Simulation summary

| Crystal | Space group | System | Theory | Remark | Surface formation energy [J/m2] | experimental value |
|---|---|---|---|---|---|---|
| TaTe4(100) | P4/mcc | 13.3 Å slab | DFT-PBE | - | 0.10 | - |
| ZrTiO4 | I41/a | (001) surface, 7.8 Å film | SevenNet-0 (machine-learned potential) | - | 0.77 | - |
| C14 Laves phase CaLi2(10-10) | - | 5.3 Å slab | PET-MAD-S 1.6 (machine-learned potential) | - | 0.53 | - |
| MoRu(11-20) | P-6m2 | 5.5 Å slab | r²SCAN+SOC | doubtful: it includes the strain energy of another functional's geometry | 2.80 | - |
| WC-type NbN(11-20) | P-6m2 | 8.8 Å slab | WC | doubtful: it includes the strain energy of another functional's geometry | 3.20 | - |
| TaIrSi2(100) | Pmn21 | 6.2 Å slab | DFT-PBEsol | doubtful: it includes the strain energy of another functional's geometry | 1.59 | - |
| Ga2NAs(11-20) | R3m | 5.4 Å slab | DFT-PBEsol | - | 0.53 | - |
| CuAl2-type FeSn2(101) | - | 10.2 Å slab | WC | not the ground state; doubtful: it includes the strain energy of another functional's geometry | 0.88 | - |
| MgSn2Br6 | P-31m | (10-10) surface, 6.2 Å film | DFT-PBEsol | - | 0.19 | - |
| antifluorite Mg2Sn | Fm-3m | (110) surface, 14.3 Å film | DFT-PBEsol | - | 0.67 | - |
| TaRu2Al(110) | P4/mmm | 8.7 Å slab | DFT-r2SCAN | doubtful: it includes the strain energy of another functional's geometry | 2.58 | - |
| wurtzite MgO(10-10) | P63mc | 14.3 Å slab | r²SCAN+D3(BJ) | doubtful: it includes the strain energy of another functional's geometry | 1.69 | MgO (Fm-3m): mean surface energy 0.957 J/m² (surface free energy, from surface enthalpy and entropy, powder heat capacity calorimetry) |
| W4Cr | R-3m | (0001) surface, 4.5 Å film | r²SCAN+rVV10 | doubtful: it includes the strain energy of another functional's geometry | 4.23 | - |
| SiC(100) | C2/m | 5.0 Å slab | PET-OMat-S (machine-learned potential) | - | 1.83 | SiC (phase not stated): mean surface energy 2.8 J/m² (ceramic) |
| In4NP3(11-20) | R3m | 8.1 Å slab | SevenNet-l3i5 (machine-learned potential) | - | 0.46 | - |
| ZnAl(11-20) | R-3m | 5.7 Å slab | SevenNet-l3i5 (machine-learned potential) | - | 0.75 | - |